DFT results

Formula; Symmetry; Functional; Bulk modulus [GPa]
Co2AlP; P4/mmm; DFT (r2SCAN); 152
HfCoSi; Pnma; DFT (r2SCAN); 181
alpha-LiFeO2-type LiInO2; -; DFT (PBEsol); 101
sigma-Ni2P2O7; P2_1/c; r2SCAN+U; 137
HfAu; P4/nmm; DFT (PBEsol); 157
Mg2Hg7Se2S7; Imm2; r2SCAN+rVV10; 59
Hf2WSi2; P4/mbm; DFT (r2SCAN); 192
Na2Sr3NdCuZn4Si5; P63mc; r2SCAN+rVV10; 50
Mg2CdO3; C2/m; r2SCAN+rVV10; 161
Hf4Ti10N15; P4/n; DFT (r2SCAN); 255
Ag2InAlTe4; I-4; r2SCAN+rVV10; 47
Mn3WO6; R-3; DFT (r2SCAN); 137
CaFe2Al3; P6/mmm; DFT (r2SCAN); 84
MgRhSb; Pnma; r2SCAN+rVV10; 106
Ba2ZnNiO5; P-62m; r2SCAN+U; 90
CaLaHgAuO4; P2/m; DFT (r2SCAN); 85
MgZnSbN3; Cmc2_1; r2SCAN+rVV10; 138
BaLaY2Pt4; Pmmn; DFT (r2SCAN); 67
TaCo2Zn; Fm-3m; DFT (r2SCAN); 194
Sc3RhS6; C2/c; r2SCAN+D4; 66
ordered In1.5Ga0.5O3; Cm; DFT (r2SCAN); 134
Lu4Ni3Si2PI; P-6m2; DFT (r2SCAN); 84
Ca2YRe2Co2Si4; I-4m2; DFT (r2SCAN); 75
CsSc4Ir12Zn2Sn2; P4/mmm; DFT (r2SCAN); 95